Crystal  Space group  Case  Theory  Mean linear thermal expansion from 300 K to 1000 K in dynamics under a universal potential [10⁻⁶/K]
Mn2Fe(CN)6  P-31m  temperature: 1000  PET-OMat, by classical dynamics  15.5